Crystal & Symmetry & System & Theory & Remark & Result \\
\hline
OZn & - & point defect Cr$_{Zn}$, charge +2, spin 1, about C3v symmetry, nucleus: Cr with 4 O at 1.78 to 1.79 Å, part of the defect and with the most spin & DFT-HSE06 & - & net spin on the atom (in its Voronoi cell) 1.889 electrons; net s spin on the atom (in its PAW sphere) 0.018 electrons; net p spin on the atom (in its PAW sphere) 0.005 electrons; net d spin on the atom (in its PAW sphere) 1.882 electrons \\
Ta & Im-3m & - & DFT-r2SCAN & not checked against measurements & bulk ballistic conductance per area at 300 K (along [1-1-1]) 1.71 ×10¹⁵ S/m² \\
S vacancy with added 2 F near the interface of amorphous SiO2 on monolayer MoS2 & - & 1.5 Å from interface 1, on the MoS$_{2}$ monolayer side & HSE06+D3(BJ) & one site in one model & net spin moment (charge state +2) 0.00 μB \\
Al(CH$_{3}$)$_{2}$* + WO$_{2}$Cl$_{2}$* → Al(CH$_{3}$)$_{2}$Cl* + WO$_{2}$Cl* on W(110) & - & - & rev-vdW-DF2 & this method missed its lab check; a pose with a barely broken bond is lower; only an estimate, as no saddle converged & activation barrier from the separately adsorbed reactants 0.09 eV \\
amorphous InGaO_x (In/Ga = 1/2) & - & Ga atom (bonded to 4 O at 1.85 to 1.93 Å), undefected host, quenched structure no. 2 & HSE06 on r²SCAN geometries & such values missed their lab check; a learned potential made the glass & quadrupole coupling C_Q of ⁷¹Ga 15.6 MHz \\
clean copper (111) surface & - & reaction [C4H9S]* + CoCp2 → C5H5* + [C4H9S]Co(C5H5) (CoCp2 = bis(cyclopentadienyl)cobalt) at a full inhibitor layer of butanethiol (bound by BuSH → C4H9S* + ½ H2; 6.1 per nm²), cell footprint 1.48 nm², gas pressure set to 10 Pa & transition-state theory on r²SCAN+rVV10 & not checked against measurements; an inhibitor lifts off the surface, over an unknown barrier; from a constrained structure, not a true saddle; the final products' energy is unknown; with estimated vibrations & log10 of the net rate per site in s⁻¹, ignoring competing reactions (150 °C) -54.0; log10 of the net rate per site in s⁻¹, ignoring competing reactions (250 °C) -44.0; log10 of the net rate per site in s⁻¹, ignoring competing reactions (350 °C) -37.1 \\
wurtzite GaN & P63mc & F on N's site next to a vacancy of Ga, net spin 1 μB at charge +2 and 2 μB at charge +1 & DFT-r2SCAN & the spin is unsure; may be a broken-symmetry spin state; one charge would lose its carrier to a band; such values missed their lab check & relaxation energy (charge +2, from the geometry of charge +1) 0.35 eV; Huang Rhys factor (charge +2, from the geometry of charge +1) 8.3; effective phonon energy (charge +2, along the +2/+1 configuration coordinate) 31 meV; relaxation energy (charge +1, from the geometry of charge +2) 0.35 eV; Huang Rhys factor (charge +1, from the geometry of charge +2) 8.4; effective phonon energy (charge +1, along the +2/+1 configuration coordinate) 30 meV \\
gas-phase reaction SiF2(CH3)2 → SiF2(CH2)(CH3) + H & - & - & a collision-limit estimate on ωB97M(2)//PBE0-D3(BJ) with Lindemann falloff & not checked against measurements & log10 of an upper bound on the rate constant in s⁻¹ (300 °C, in 100 Pa of N2) -21.8 \\
breaking of the Si–F bond in Si(OH)$_{2}$F-F by aqueous OH⁻ & - & with 3 extra explicit water molecules and 1 M etchant, via an associative route other than the lowest route identified & PBE0-D3(BJ)/SMD//B3LYP-D4 & this method missed its lab check & Gibbs energy barrier at 25 °C (largest rise from the reactants or any minimum reached first) 59.6 kJ/mol \\
the reaction TaCl3* → TaCl2* + Cl* on N-terminated ε-TaN(10-11) & - & - & RPBE//rev-vdW-DF2 & this method puts whole depositions too far uphill; may be bound too weakly, as this method favours another spin & reaction energy (each species adsorbed separately) -0.56 eV \\
monoclinic HfO2 & P21/c & Ti on Hf's site next to interstitial O, in its lowest form at each charge & DD-r²SCAN & not checked against measurements & relaxation volume (charge -2, Fermi level at the valence band top) -2.7 Å³; relaxation volume (charge -2, Fermi level at the conduction band bottom) -5.2 Å³; slope of the formation energy with tensile biaxial strain in the (001) plane (charge -2, Fermi level at the valence band top) 118 meV/%; slope of the formation energy with tensile strain under uniaxial stress along [100] (charge -2, Fermi level at the valence band top) 23 meV/% \\
Co(0001) slab carrying adsorbed Co(cyclo[C(CHCH$_{3}$)CHCHCHCH]) & - & - & rev-vdW-DF2 & - & shortest bond from adsorbate Co to surface Co 2.19 Å; shortest bond from adsorbate C to surface Co 2.06 Å; Co-C bond length within the adsorbate 1.96 Å; longest C-C bond length within the adsorbate 1.52 Å \\
gas-phase dissociative electron attachment e⁻ + Mo(O)Me → MoO⁻ + CH3 & - & - & B2GP-PLYP-D3(BJ)//ωB97X-D3(BJ) & not checked against measurements; a ground state's spin is unsure & thermochemical threshold energy at 0 K 1.83 eV \\
(110)-oriented silicon with hydrogen surface termination outside the reaction site & - & band of the Si-H stretch of SiH bonded to three Si (2 modes per cell) at the reacting site after the step SiH3Cl(g) → SiH3* + Cl* (at two bonded surface atoms (bare Si and bare Si)), simulation cell of 1.3 nm² & rev-vdW-DF2 & the product may have lower forms & mean length of the stretching bonds 1.503 Å \\
tetragonal Ge$_{2}$Ni$_{2}$Y & #139 & - & DFT-r2SCAN & not checked against measurements & ballistic conductance per area (across the (001) plane) 0.712 ×10¹⁵ S/m²; ballistic conductance per area (across the (100) plane) 0.620 ×10¹⁵ S/m²; ballistic conductance per area (across the (110) plane) 0.602 ×10¹⁵ S/m²; ballistic conductance per area (across the (101) plane) 0.663 ×10¹⁵ S/m²; ballistic conductance per area (across the (111) plane) 0.628 ×10¹⁵ S/m²; ballistic conductance per area (mean over all planes) 0.669 ×10¹⁵ S/m² \\
Ge(OH)$_{3}$–SiH$_{3}$ molecule in water & - & prior to attack on the bond marked by the dash & B3LYP-D4/C-PCM & - & Ge-Si distance (bond to the leaving group) 2.400 Å \\